- Zr at the coincidence interface of Mo(110) with N-terminated TiN(111), one solute atom per 0.98 nm², matched at 14:13 surface cells, rotated by 0.8°, TiN strained by 0.2% and -2.7%: RPBE (remark: not checked against measurements; an idealized interface, with no sites tried inside the TiN) minimum segregation energy over all sites, relative to a substitutional site in bulk Mo (negative if bound) -1.38 eV
- Pd in the Σ5 (001) twist grain boundary of BCC Mo, one solute per 0.99 nm² of boundary area: RPBE (remark: the same calculation in r2SCAN missed its lab check) minimum segregation energy over all sites, relative to a substitutional site in bulk Mo (negative if bound) -1.15 eV
- In segregant at the O-terminated Mo(110)/SiO₂(0001) coincidence interface (SiO₂ as α-quartz), Γ = 1/1.19 atoms/nm², 17:6 interface supercell, twisted by 4.7°, SiO₂ lattice strained -0.9% and -4.3%: DFT (PBEsol) (remark: not checked against measurements; an idealized interface, with no sites tried inside the SiO2; the partner has distorted) minimum segregation energy over all sites, relative to a substitutional site in bulk Mo (negative if bound) -1.04 eV
- Ti at the coincidence interface of Mo(110) with Ti(0001), 1.05 nm² of interface per solute atom, supercell with 15:14 surface cells, rotation angle 0.4°, in-plane strains in Ti of 1.4% and -0.6%: DFT (PBEsol) (remark: not checked against measurements; an idealized interface, with no sites tried inside the Ti; the partner has distorted; a lower, rearranged form isn't counted) minimum segregation energy over all sites, relative to a substitutional site in bulk Mo (negative if bound) 0.17 eV